Calculated properties

Crystal  Space group  System  Theory  Remark  Result
amorphous SiBCN with 8% H (modelled as Si28B24N54C8H10)  -  reaction B-N + HBr → B-Br + H-N of one molecule with one B-N bond, mean over 2 typical bonds  rev-vdW-DF2 on r²SCAN+rVV10 geometries  barely checked against measurements; the glass is a bond-switching model; this glass's gap and easiest reactions may be those of defects; probably about 0.2 eV too low, to judge by coupled cluster on molecules; many such bonds gave no path; the molecule may have easier ways to react; at some sites the attacked bond doesn't fully break  ΔE‡ (relative to the separated gas molecule and glass) 2.22 eV; barrier to reaction from the molecule's energetically most favourable state beside the bond 1.56 eV
α-quartz SiO2(10-10) with 7.6 vicinal silanols per nm², after replacing 0.8 OH per nm² by F  -  reaction OH(surface) + 1/2 F2(g) → F(surface) + 1/2 O2(g) + 1/2 H2(g), simulation cell with a 1.31 nm² cross-section parallel to the surface  rev-vdW-DF2//r²SCAN+rVV10  not checked against measurements  integral reaction energy at this coverage, averaged from zero coverage -0.40 eV
gaseous SeO2Br2  -  name: dibromodioxoselenium  binary-encounter-Bethe (BEB) theory on G0W0 levels//ωB97X-D3(BJ)  this method missed its lab check  peak electron-impact TICS 13.8 Å²
interfacial diffusion of In at the Ru(0001)/TiN(111) coincidence interface with Ti-terminated TiN  -  periodic interface cell with 16:13 surface cells, 13.9° between the lattices, TiN strain 0.3% × 0.3%  RPBE  the same calculation in r2SCAN missed its lab check; an idealized interface  E(substitutional In) − E(most stable In state there) 0.00 eV; relative energy of the substitutional In–vacancy pair on Ru sites, referenced to the most stable In state there 1.24 eV
tetragonal ordered In₀.₅Al₀.₅P  P4̄m2, #115  Bi_P center  DFT (r2SCAN)  -  Q_Bader(Bi), q = +1 -0.91 e; Q_Bader(Bi), q = 0 -1.15 e
bare Co(0001)  -  ordered monolayer of the thiol C6H5F9S (R-SH → RS* + ½ H2, R = 1H,1H,2H,2H-perfluorohexyl)  r²SCAN+rVV10 on rev-vdW-DF2 geometries  this kind of calculation missed its lab check  energetically most favorable coverage on a per-molecule basis (out of 2.72, 3.17 and 3.81) 3.81 molecules/nm²
HfO2  Pca21  N on O's site, on the O site with 3 Hf neighbours at a mean 2.10 Å, net spin 0 μB at charge +3 and 1 μB at charge +2  DD-r²SCAN + one-dimensional multiphonon theory with HSE06 coupling  it has rearranged away from the named sites; a lower electronic state was found; the carrier changes its orbital on the way; one vibration describes it poorly; such values missed their lab check badly, and real capture can be far faster  hole capture cross section by direct multiphonon emission at room temperature for the defect in charge state +2 6.2e-20 cm²
gas-phase protolysis Ti(N(CH3)2)3Cp + N2H4 → Ti(N(CH3)2)3(NH2NH) + CpH  -  -  PW6B95-D3(BJ)//ωB97X-D3(BJ)  the same calculation in ωB97M-V missed its lab check on transition metals' reaction enthalpies  ΔrH(298 K) 53.8 kJ/mol
amorphous indium-gallium oxide (3:1 In:Ga)  -  Ga atom (bonded to 4 O; 3.43 Å from the defect) at an O vacancy (charge +2; the missing O was bonded to 2 In and 1 Ga; nearest metals Ga at 2.0 Å, In at 2.5 Å, In at 3.0 Å, In at 3.2 Å and Ga at 3.4 Å)  LAK on r²SCAN geometries  such values missed their lab check; a learned potential made the glass; includes a lasting rearrangement of the glass  ⁷¹Ga C_Q 19.8 MHz
reaction SiCl₄* → SiCl₃* + Cl* on Si-terminated C54-TiSi₂(111) precovered with 10.3 Cl per nm²  -  1.36 nm² of surface per periodic cell  optB88-vdW//rev-vdW-DF2  the same calculation in rev-vdW-DF2 missed its lab check on clean surfaces' barriers; the surface itself rearranges; the layer rearranges into a lower form than its reference; an adsorbed state may be short-lived; the layer has a lower arrangement that the search missed; the barrier may be too high, as the path starts above the reactants' lowest state; counts from the reactant's rearranged layer; the top may be too high, as its layer is in a higher form than the reactant's; may include a further rebuilding of the surface; the barrier may be too low, as DFT didn't follow the whole path  transition-state energy relative to the adsorbed reactant 2.18 eV
breaking of the Hf-O bond in a cluster model of HfO₂, Hf(OH)₃-OHf(OH)₃, on reaction with HF₂⁻ in the aqueous phase  -  microsolvated by 4 extra waters, 1 mol/L etchant, metal binds the entering ligand first  r²SCAN-D4/SMD//B3LYP-D4  this method missed its lab check; includes the metal's uptake of water; the metal may hold too few waters; forms with a further bridge, which can be much lower, were left out  Gibbs energy change ΔG for forming the prereaction complex from the separated reactants at 25 °C -115.7 kJ/mol; first transition-state free energy referenced to the reactants at infinite separation (hafnium–fluorine bond formation, 25 °C) -76.8 kJ/mol; Gibbs free energy of the first intermediate (bond intact, new non-water ligand on the metal) relative to the separated reactants at 25 °C -144.1 kJ/mol; relative free energy of TS2 at 25 °C (Hf-F bond formation, separated reactants taken as zero) -108.1 kJ/mol; ΔG(IM2) relative to isolated reactants (bond unbroken, new metal-bound group other than H₂O, T = 25 °C) -174.6 kJ/mol; relative Gibbs energy of TS3 (Hf-O scission, 25 °C, separated reactants = 0) -124.7 kJ/mol
transition state of the gas-phase ligand exchange Cu(dmap)2 + SiH2Cl2 → CuH(dmap) + SiHCl2OCH(CH2N(CH3)2)(CH3)  -  doublet path, step 1 of 2; dmap: 1-dimethylamino-2-propoxide  ωB97X-D3(BJ)  -  fragment spin population of reactant 1 0.91